{"formula": "monoclinic Sn2NiLa8", "sg": "C2/m, No. 12", "xc": "r²SCAN", "volume-normalised absorption cross-section of a small spherical particle in water over 400–700 nm [μm²/μm³]": 15, "volume-normalised absorption cross-section of a small spherical particle in water over 700–1350 nm [μm²/μm³]": 4.9}
{"formula": "hexagonal Pt3SrSi2", "sg": "P63/mmc, No. 194", "xc": "r²SCAN", "zz component of the Sr electric-field-gradient tensor in its principal axis system [×10²¹ V/m²]": -3.00, "asymmetry parameter η of the Sr EFG tensor": 0.00, "Sr quadrupolar coupling constant CQ (absolute value) [MHz]": 22.1, "highest zero-field quadrupole resonance frequency of the Sr nuclei [MHz]": 3.69, "zz component of the Si electric-field-gradient tensor in its principal axis system [×10²¹ V/m²]": 3.22, "asymmetry parameter η of the Si EFG tensor": 0.00}